Calculated properties

With vdW-DF-C09, we obtain for Fe8Ir(100) surface [I4/mmm] (8.5 Å thin film) a DOS near EF (about ±0.2 eV) of 1.115 states/eV per atom, a spin polarisation near the Fermi level of -40.51 % and a maximum local spin moment of 3.111 Bohr magnetons.
With HSE06, we obtain for CNTaW(11-20) surface [P-6m2] (5.8 Å thin film) a DOS near EF (about ±0.2 eV) of 0.372 states/eV per atom.
With r2SCAN+SOC, we obtain for Ag2HfTi [P4mm] a DOS near EF (about ±0.2 eV) of 0.550 states/eV per atom and an average Fermi velocity of 4.061 10⁵ m/s.
Calculations on HoCu2In [Fm-3m] with PBEsol+SOC yield a DOS near EF (about ±0.2 eV) of 1.169 states/eV per atom, a maximum local spin moment of 3.512 Bohr magnetons and a maximum absolute m_orb over all atomic sites of 3.730 Bohr magnetons.